First-principles data

[r2SCAN+rVV10] amorphous Al2O3 surface with an OH density of 7.2 nm⁻², reaction O-H* + Hf(NMe2)4 → O-Hf(NMe2)3* + HNMe2 (Hf(NMe2)4 = tetrakis(dimethylamido)hafnium) at a full inhibitor layer of acetylacetone (enol) (bound by Hacac + OH* → C5H7O2* + H2O; 3.6 per nm²), less one molecule per cell,, simulation cell cross-section 1.11 nm² (remark: not checked against measurements; an unconfirmed saddle; one patch of a glass that a learned potential made; the slab has a lower form): apparent activation energy relative to the separated reactants = 0.47 eV, Ea from the adsorbed state = 1.27 eV
[optB88-vdW//r2SCAN+rVV10] amorphous SiO2 with 4.1 OH per nm², reaction O-H* + Ru(EtCp)2 → O-Ru(EtCp)* + EtCpH (Ru(EtCp)2 = bis(ethylcyclopentadienyl)ruthenium) at a full inhibitor layer of bis(dimethylamino)dimethylsilane (bound by SiMe2(NMe2)2 + H* → SiC4H12N* + C2H7N; 2.1 per nm²), 1.45 nm² cell (remark: not checked against measurements; one patch of a glass that a learned potential made; the slab has a lower form): apparent activation energy relative to the separated reactants = 1.93 eV, Ea from the adsorbed state = 3.03 eV, adsorbed-product state energy with respect to the isolated reactants = 1.24 eV, ΔE, separated reactants → separated products = 1.96 eV
[r2SCAN+rVV10] clean W(110), reaction HfCp2Cl2 → HfC10H8Cl* + H* + H* + Cl* (in which further bonds part too; HfCp2Cl2 = dichlorobis(cyclopentadienyl)hafnium), simulation cell cross-section 1.13 nm² (remark: this method missed its lab check on barriers; other bonds change too; the saddle covers only part of the step; the saddle may be that of another motion): apparent activation energy relative to the separated reactants = -2.33 eV, largest barrier from any local minimum along the path = 2.47 eV
[optB88-vdW//r2SCAN+rVV10] clean Ru(0001), reaction HfCp(NMe2)3 → Hf(C5H5)(NMe2)2* + NMe2* (HfCp(NMe2)3 = (cyclopentadienyl)tris(dimethylamido)hafnium) at a full inhibitor layer of N,N-dimethylaniline (bound by PhNMe2 → C8H10N* + ½ H2; 1.9 per nm²), simulation cell cross-section 1.57 nm² (remark: not checked against measurements; from a constrained structure, not a true saddle; the inhibitors move aside, over an unknown barrier): apparent activation energy relative to the separated reactants = 2.28 eV, Ea from the adsorbed state = 3.23 eV, ΔETS, inhibited minus uninhibited surface, each at its best site = 3.99 eV